Formula  Space group  Theory  Bulk elastic modulus [GPa]
AgCu2MnSe4  I-42m  PBEsol  70